First-principles data

[r2SCAN] an O vacancy with 2 N in place of 2 O beside it near the interface of amorphous HfO2 on amorphous In2O3, 5.4 Å into the amorphous HfO2 from interface 1 (remark: one site in one model; shallow levels aren't counted; the defect moves or rebonds away from this site; includes a wider rearrangement of the stack): stable charge across the gap of amorphous In2O3 = 4 e